{"compound": "gaseous HfCl2I", "system": "name: dichloroiodohafnium", "method": "binary-encounter-Bethe (BEB) theory on G0W0 levels//ωB97X-D3(BJ)", "remark": "not checked against measurements", "50 eV total electron ionisation (EI) cross-section [Å²]": 16.4, "70 eV total electron ionisation (EI) cross-section [Å²]": 16.5, "100 eV total electron ionisation (EI) cross-section [Å²]": 15.5, "200 eV total electron ionisation (EI) cross-section [Å²]": 11.6, "500 eV total electron ionisation (EI) cross-section [Å²]": 6.55, "1000 eV total electron ionisation (EI) cross-section [Å²]": 3.91}
{"compound": "monoclinic zirconia", "system": "Cl–La defect pair (Cl_O–La_Zr), charge -1, spin 1/2, on the O site with 3 Zr at a mean 2.09 Å, about C1 symmetry, nucleus: Zr with 6 O at 2.05 to 2.30 Å and 1 Cl at 2.49 Å, with the most spin", "method": "DD-PBE0 on HSE06 geometries", "spin density integrated over the atom's Voronoi cell [electrons]": 0.388}
{"compound": "free-standing (101)-oriented anatase TiO2 film (I41/amd, 6 cation layers thick)", "system": "p(2×1), clean surfaces, 1 substitutional Ta at Ti sites with 1 N at O sites per 39 Å² cell, dopants in the second cation layer from the surface", "method": "one-shot HSE06 on r2SCAN+rVV10 orbitals and geometries", "remark": "not checked against measurements", "solution energy (taking up monoclinic TaON and giving off rutile TiO2) [eV per Ta]": 0.340}
{"compound": "amorphous In-Zn oxide (In:Zn = 1:2)", "system": "O atom (of a hydroxyl; neighbours Zn at 1.96 Å (which has 4 O), Zn at 2.00 Å (5 O), In at 2.20 Å (6 O); H at 0.993 Å; 0.99 Å from the defect) at two interstitial H from a split H2 (charge 0; as one H on metal and a hydroxyl; the metals nearest to either H are Zn at 1.6 Å, Zn at 2.4 Å, Zn at 2.4 Å, Zn at 2.5 Å and In at 2.6 Å)", "method": "LAK on r2SCAN geometries", "remark": "such values missed their lab check; a learned potential made the glass", "¹⁷O NMR quadrupolar coupling parameter C_Q [MHz]": -4.77, "electric-field-gradient (EFG) asymmetry η": 0.55}
{"compound": "(101)-oriented α-cristobalite SiO2 with a single-silanol surface concentration of 4.9 × 10¹⁴ cm⁻²", "system": "V atom (in C6H13O3V; bonded to 3 O, and to 2 O of the surface) of the adsorbed product of the step O-VO(OiPr)2* + H → O-VO(OiPr)(OCMe2)* + H2 (earlier: VO(OiPr)3 binds at O-H and loses OiPr as iPrOH), 0.61 nm⁻² coverage", "method": "r2SCAN+rVV10", "remark": "the product may have lower forms", "shortest V-O bond distance [Å]": 1.59, "length of the longest vanadium–oxygen bond [Å]": 2.05, "smallest r(V–O) to a substrate atom [Å]": 1.88, "largest V(adsorbate)–O(surface) bond distance [Å]": 2.28, "z − z(top heavy atom of the adsorbate-free surface) [Å]": 1.1}
{"compound": "gaseous Cr(CO)4(PF3)", "system": "name: tetracarbonyl(trifluorophosphine)chromium", "method": "G0W0@ωB97X-D3(BJ)//ωB97X-D3(BJ)", "remark": "not checked against measurements", "negative of the energy of occupied level 13 relative to vacuum, counted from the highest, degenerate levels grouped [eV]": 18.5, "negative of the energy of occupied level 14 relative to vacuum, counted from the highest, degenerate levels grouped [eV]": 18.7, "negative of the energy of occupied level 15 relative to vacuum, counted from the highest, degenerate levels grouped [eV]": 19.1, "negative of the energy of occupied level 16 relative to vacuum, counted from the highest, degenerate levels grouped [eV]": 19.4, "negative of the energy of occupied level 17 relative to vacuum, counted from the highest, degenerate levels grouped [eV]": 19.6, "negative of the energy of occupied level 18 relative to vacuum, counted from the highest, degenerate levels grouped [eV]": 22.6}
{"compound": "interstitial H in amorphous In-Al-Zn oxide (In:Al:Zn = 3:1:2)", "system": "154-atom sample no. 3", "method": "DD-PBE0", "remark": "a learned potential made the glass; not checked against measurements", "depth of the (+1/-1) level below the conduction band edge with each charge state at its most stable site and only the hydride counted at -1 [eV]": -0.61, "energy separation EC − ET for the +1/-1 transition between the lowest-energy sites of the two charge states [eV]": -0.35}
{"compound": "a-In-Ga-O (cation ratio In:Ga = 1:1)", "system": "O atom (bonded to 1 In and 2 Ga; 2.51 Å from the defect) at an O vacancy (charge +2; the missing O was bonded to 3 Ga; nearest metals Ga at 2.0 Å, Ga at 2.2 Å, Ga at 2.3 Å, Ga at 3.2 Å and In at 3.5 Å)", "method": "DFT (r2SCAN)", "remark": "not checked against measurements; a learned potential made the glass; without the cell's charged background, about 0.2 eV higher per unit of positive charge; with the core hole its sign may differ", "initial-state O 1s core-level shift (CLS) from the mean O binding energy in the defect-free film [eV]": 0.73, "initial-state contribution to the O 1s binding energy shift, referenced to the same atom with no defect present [eV]": 0.23}
{"compound": "surface reaction between adsorbed Ir(acac)2 and O yielding Ir(acac)* and CH3C(O)2CHC(CH3)O* at Ir(100)", "system": "acac: acetylacetonate", "method": "r2SCAN+rVV10//rev-vdW-DF2", "remark": "the same calculation in rev-vdW-DF2 missed its lab check; the saddle is only one stage's, and another may be higher; the barrier may be too low, as DFT didn't follow the whole path; the barrier may be far too high, as the path may not begin at the reactant's lowest pose; DFT didn't follow the whole path; the saddle is mainly another motion than the bond's breaking", "energy barrier measured from the isolated adsorbed reactants [eV]": 1.29}
{"compound": "gallium interstitial in amorphous LaAlO3", "system": "for q = +3, averaged over cells with only the lowest-energy site of each counted", "method": "DFT (r2SCAN)", "remark": "this method missed its lab check; a learned potential made the glass", "NN distance around Ga [Å]": 1.87}
{"compound": "dissociation of adsorbed Ta(CH3)3(NH2)Cl2 to adsorbed Ta(CH3)2(NH2)Cl2 and CH3 on N-terminated ε-TaN(10-11)", "method": "harmonic transition-state theory on rev-vdW-DF2", "remark": "this method missed its lab check on barriers; a bond is so stretched that an adsorbate may be little more than its pieces; no saddle was found on the path; further bonds break past the saddle", "log10 of the reverse rate constant in s⁻¹ at 300 °C, per site at unit coverages": -6.4}
{"compound": "TiF4* → TiF3* + F* step on Al-terminated Al3Ti(110) at a CH3CH(CH2)CH3 precoverage of 3.6 nm⁻²", "system": "surface cell area 1.4 nm²", "method": "r2SCAN+rVV10//rev-vdW-DF2", "remark": "the same calculation in rev-vdW-DF2 missed its lab check on clean surfaces' barriers; the saddle has no imaginary mode on a rigid slab; the layer rearranges into a higher form than its reference, and a lower one may exist", "energy barrier for the surface reaction from the adsorbed initial state [eV]": 0.85, "transition-state energy relative to the gas-phase reactant [eV]": -1.08, "ΔETS relative to the clean surface (gas-phase reference for both) [eV]": 0.44}
{"compound": "TiN(111), with a full layer of F in the places of the next N", "system": "recoil ejection of N from the surface, kick along the outward normal to the N atom, which has 6 N-Ti bonds to the surface and lies 2.45 Å below the highest atom, 0.93 nm² cell at 0 K, one trajectory after a recoil of 17.59 eV", "method": "r2SCAN molecular dynamics", "sphere-integrated magnetic moment on the N after 3.53 fs [Bohr magnetons]": 0.00, "sphere-integrated magnetic moment on the N after 7.41 fs [Bohr magnetons]": 0.00, "sphere-integrated magnetic moment on the N after 11.01 fs [Bohr magnetons]": 0.00, "sphere-integrated magnetic moment on the N after 15.86 fs [Bohr magnetons]": 0.00, "sphere-integrated magnetic moment on the N after 21.78 fs [Bohr magnetons]": 0.75, "sphere-integrated magnetic moment on the N after 27.89 fs [Bohr magnetons]": 1.21}
{"compound": "CH3O adsorbed on Hf/N-terminated HfN(100)", "method": "optB88-vdW//rev-vdW-DF2", "remark": "the same calculation in rev-vdW-DF2 missed its lab check", "formation energy relative to CH4(g), H2O(g) and H2(g) [eV]": -0.93}
{"compound": "layered hexagonal Zn0.67Mg0.33O (flatness imposed) with an S content of 2.08% on the anion sublattice", "system": "stress-free, Zn32Mg16O47S SQS supercell, one configuration", "method": "DFT (r2SCAN)", "remark": "not checked against measurements", "a-axis length [Å]": 3.455, "c-axis lattice constant [Å]": 4.395}
{"compound": "substitutional O at the N dangling-bond site (two Si neighbours) close to the Si3N4/GaN polar-face interfaces", "system": "GaN(000-1)/a-Si3N4, N face, interface 2, distance 2.5 Å into a-Si3N4", "method": "hybrid DFT (HSE06)", "remark": "one site in one model; this method missed its lab check", "a_iso (29Si, atom with the most spin, q = -1) [MHz]": -972.3}
{"compound": "B diffusion toward the bulk at the W(100) surface", "system": "1.2 B atoms/nm², from the lowest-energy site within 2.15 Å below the surface to the lowest-energy site at a depth of 2.15–4.3 Å", "method": "BEEF-vdW on rescaled rev-vdW-DF2 geometries", "remark": "not checked against measurements; a host atom moved far off its site; a lower route may have been missed", "effective barrier for the overall process, ZPE not included [eV]": 3.33}
{"compound": "otherwise hydrogen-terminated 4H-SiC(11-20) surface", "system": "reaction SiH3CH3(g) → SiH2CH3* + H* (dissociative adsorption; SiH2CH3 goes to the C atom and H to the Si atom) at two bonded surface atoms (bare Si and bare C), 1.07 nm² supercell", "method": "r2SCAN+rVV10", "d(Si–C) of the new bond in the product [Å]": 1.92, "d(H–Si) of the new bond in the product [Å]": 1.48}
{"compound": "amorphous In-Ga-Zn-O (In:Ga:Zn = 10:1:1)", "system": "O atom (neighbours Zn at 2.02 Å (which has 4 O), In at 2.05 Å (5 O), In at 2.12 Å (6 O)), quenched sample no. 6, free of defects, convolved with a 1 eV broadening function, energies calibrated on the observed peak of ZnO", "method": "LAK with a full core hole on r2SCAN geometries", "remark": "such values missed their lab check; a learned potential made the glass", "O K-edge XANES onset energy at σ = 0.25 Mb [eV]": 531.16, "normalized first moment of the O K-edge XAS spectrum over 528–548 eV [eV]": 538.38, "O K-edge XANES peak energy (peak 1 of 3) [eV]": 532.9, "position of the 2nd of 3 oxygen K-edge absorption peaks [eV]": 536.8, "energy of the 3rd of 3 peaks in the O K-edge XAS spectrum [eV]": 540.4}
{"compound": "silicon", "system": "substitutional Mo dopant (Mo_Si), charge state -1, 1 unpaired electron, free-carrier scattering neglected, defect concentration 1 × 10²⁰ cm⁻³", "method": "HSE06 (partly with r2SCAN force constants) + T-matrix and Boltzmann transport", "remark": "the same calculation in r2SCAN missed its lab check on dopants that give free carriers; leaves out scattering by the defect's spin or reorientation; from a small supercell, whose images affect the defect strongly; the force constants are rough", "average phonon-defect relaxation rate 1/τ at 1 THz, force-constant change only [ns⁻¹]": 0.14, "average phonon-defect relaxation rate 1/τ at 1.5 THz, force-constant change only [ns⁻¹]": 0.68, "average phonon-defect relaxation rate 1/τ at 2 THz, force-constant change only [ns⁻¹]": 2.2, "average phonon-defect relaxation rate 1/τ at 3 THz, force-constant change only [ns⁻¹]": 22, "average phonon-defect relaxation rate 1/τ at 4 THz, force-constant change only [ns⁻¹]": 160, "average phonon-defect relaxation rate 1/τ at 6 THz, force-constant change only [ns⁻¹]": 93}
{"compound": "fluorite cerium dioxide", "system": "Au on the Ce site", "method": "DFT (r2SCAN)", "Bader charge of the Au atom in charge state +1 [e]": 1.66, "Bader charge of the Au atom in charge state -1 [e]": 1.19, "Bader charge of the Au atom in charge state -2 [e]": 1.08, "Bader charge of the Au atom in charge state -3 [e]": 0.68}
{"compound": "the reaction RhCp(CO)2* → Rh(CO)2* + (Cp)* on Rh(111) precovered with 5.7 CO per nm²", "system": "1.57 nm² cell", "method": "harmonic transition-state theory on optB88-vdW//rev-vdW-DF2", "remark": "the same calculation in rev-vdW-DF2 missed its lab check on clean surfaces' barriers; DFT didn't follow the whole path; may be too fast, as any rise to the separated fragments isn't counted", "log10 k_fwd (s⁻¹) at 200 °C": 6.2, "log10 k_fwd (s⁻¹) at 300 °C": 7.4, "log10 k_fwd (s⁻¹) at 400 °C": 8.2, "log10(reaction probability per collision from the gas) at 300 °C, site blocking by the layer ignored": 0.0}
{"compound": "ligand-exchange pathway from SiHCl2CH3 + Al(CH3)3 to SiCl2(CH3)2 + AlH(CH3)2 in the gas phase", "method": "ωB97X-D3(BJ)", "Si-C bond length in the first product (bond formed by the reaction) [Å]": 1.85, "Mayer bond index for the Si-C bond formed in the first product": 1.16, "Hirshfeld stockholder charge on the first product's silicon atom [e]": 0.38, "r_Al–H (new bond in product 2) [Å]": 1.59, "Mayer bond order of the new Al-H bond in the second product": 0.94, "Hirshfeld charge of the aluminum atom in the second product [e]": 0.55}
{"compound": "bare (101) surface of anatase TiO2", "system": "C atom (bonded to 2 C and F; one of 2 alike) of intact adsorbed hexafluorobutadiene, 0.86 nm⁻² coverage", "method": "r2SCAN+rVV10", "remark": "at best metastable, as a reacted form is lower", "minimum C–C bond length [Å]": 1.33, "largest bond length d(C–C) [Å]": 1.43, "C-F bond distance [Å]": 1.38, "z − z(top heavy atom of the adsorbate-free surface) [Å]": 2.1}
{"compound": "reaction of adsorbed HCl with adsorbed O to form adsorbed OH and adsorbed Cl on nickel (111)", "method": "optB88-vdW//rev-vdW-DF2", "remark": "the same calculation in rev-vdW-DF2 missed its lab check; the path may rise further; only an estimate, as no saddle converged; the top lies below the separated reactants or products", "energy barrier measured from the isolated adsorbed reactants [eV]": -0.06}
{"compound": "gas-phase dissociation Se(NH2)(NEt2) → Se(NEt2) + NH2", "method": "PBE0-D3(BJ)//ωB97X-D3(BJ)", "remark": "not checked against measurements", "ΔE_diss(0 K) [eV]": 2.12}
{"compound": "InP (space group F-43m) doped with 6.1×10²⁰ cm⁻³ Ca occupying 3.12% of the In sublattice", "system": "periodically repeated neutral impurity, at the pure host's r2SCAN+rVV10 lattice constants, SOC not included", "method": "HSE06 on r2SCAN geometries", "remark": "not checked against measurements", "depth of the Fermi level below the VBM [eV]": 0.160, "energy difference between the conduction band edge and the Fermi level (Ec − EF) [eV]": 1.599}
{"compound": "hexagonal lanthanum oxide", "system": "Fe incorporated on the La sublattice (Fe_La), total spin moment of 6 μB in the +1 charge state and 5 μB in the 0 charge state", "method": "HISS + one-dimensional multiphonon theory with HSE06 coupling", "remark": "the host also self-traps holes; from an extrapolated curve; such values missed their lab check badly, and real capture can be far faster", "σp(T = 300 K) for direct multiphonon capture of a hole at a defect of charge 0 [cm²]": 6.5e-15}
{"compound": "a-Ga-Zn-O (cation ratio Ga:Zn = 1:1)", "system": "Zn atom (neighbours O at 1.91, 1.96, 2.03 and 2.05 Å; nearest metal Zn at 2.80 Å), defect-free, melt-quenched sample 7", "method": "r2SCAN ΔSCF", "remark": "not checked against measurements; a learned potential made the glass", "Zn 2p core-level binding energy shift relative to the Zn average in the defect-free film [eV]": -0.06}
{"compound": "amorphous SnO2 network", "system": "reaction Sn-O + NH3 → Sn-NH2 + H-O of one molecule with one Sn-O bond, one site picked for a low-lying product, d(Sn–O) = 2.04 Å, ∠Sn–O–Sn = 141°, attacked Sn bound to 6 O, leaving O to 2 Sn", "method": "r2SCAN on r2SCAN+rVV10 geometries", "remark": "not checked against measurements; a learned potential made the glass; other bonds change too; the search is unsure in glasses with a metal", "energy of the pre-reaction complex relative to the gas-phase molecule and the bare glass [eV]": 0.54}
{"compound": "reaction AlH3(N(CH3)3)* → AlH3* + N(CH3)3* on Ru(0001) precovered with 1.3 hfac per nm²", "system": "1.59 nm² cell, hfac: hexafluoroacetylacetonate", "method": "harmonic transition-state theory on RPBE//rev-vdW-DF2", "remark": "it may split as it lands; may be too fast, as any rise to the separated fragments isn't counted", "log10 k_fwd (s⁻¹) at 200 °C": -8.0, "log10 k_fwd (s⁻¹) at 300 °C": -4.4, "log10 k_fwd (s⁻¹) at 400 °C": -1.9}
{"compound": "monoclinic gallium oxide", "system": "Zn–Li defect pair (Zn_Ga–Li_i), charge +1, spin 1/2, on the Ga site with 4 O at a mean 1.84 Å, about C1 symmetry, nucleus: Ga with 4 O at 1.81 to 1.90 Å, 1.9 Å from the atom with the most spin", "method": "DD-PBE0 on HSE06 geometries", "remark": "the isotropic part lacks core polarization", "⁶⁹Ga isotropic hyperfine coupling [MHz]": -59.1, "axial hyperfine coupling constant b of ⁶⁹Ga (with A∥ = a + 2b) [MHz]": -0.89}